Calculated properties

Ge-doped ZnO (P63mc, 6.25% of Zn sites substituted, 2.6×10²¹ cm⁻³), periodic array of neutral dopants, at the undoped r2SCAN lattice, no spin-orbit coupling by r2SCAN meta-GGA (remark: not checked against measurements) -> conduction band velocity renormalization v/v_undoped at the nominal Fermi level for one electron per dopant (corrected for Brillouin-zone folding) 0.87, spectral weight of the unfolded conduction band at the level corresponding to one electron per dopant 62 %, Ge character of the conduction band at the Fermi level corresponding to one electron per dopant 8.7 %, site-projected conduction-band weight (replaced atom, before doping, at the level reached with one electron per dopant) 2.6 %
F-43m 3C-SiC with Sn impurities filling 6.25% of the C sites (N_Sn = 3.0×10²¹ cm⁻³), periodic array of neutral dopants, at the undoped r2SCAN lattice, no spin-orbit coupling by r2SCAN meta-GGA (remark: not checked against measurements; the doped cell is a semimetal) -> conduction band velocity renormalization v/v_undoped at the nominal Fermi level for one electron per dopant (corrected for Brillouin-zone folding) 1, spectral weight of the unfolded conduction band at the level corresponding to one electron per dopant 78 %, Sn character of the conduction band at the Fermi level corresponding to one electron per dopant 8.6 %, site-projected conduction-band weight (replaced atom, before doping, at the level reached with one electron per dopant) 1.5 %
In2O3 (Ia-3) with Tl on 3.12% of the In sites (9.5×10²⁰ cm⁻³), periodic array of neutral dopants, site beside 6 O, at the undoped r2SCAN lattice, site symmetry 2, no spin-orbit coupling by HSE06 on r2SCAN geometries (remark: not checked against measurements; another form is close in energy, and other methods may prefer it) -> conduction band velocity renormalization v/v_undoped at the nominal Fermi level for one electron per dopant (corrected for Brillouin-zone folding) 0.99, spectral weight of the unfolded conduction band at the level corresponding to one electron per dopant 96 %, Tl character of the conduction band at the Fermi level corresponding to one electron per dopant 6.3 %, site-projected conduction-band weight (replaced atom, before doping, at the level reached with one electron per dopant) 1.6 %
β-Ga2O3 (C2/m) with F on 1.67% of the O sites (9.5×10²⁰ cm⁻³), periodic array of neutral dopants, site beside 3 Ga (1 of them tetrahedral), at the undoped r2SCAN lattice, site symmetry m, no spin-orbit coupling by LAK on r2SCAN geometries (remark: not checked against measurements; another form is close in energy, and other methods may prefer it) -> doped-to-undoped band velocity ratio at the Fermi surface, corrected for supercell band folding 1, spectral weight of the unfolded band at the Fermi surface 98 %, contribution of fluorine orbitals to the band on the Fermi surface (FS) 0.7 %, pre-doping band weight on the replaced atom at E_F 0.8 %